[DFT (r2SCAN)] zinc-blende GaAs (space group F-43m), interstitial Pt: Pt–Ga nearest-neighbour bond length for charge 0 = 2.40 Å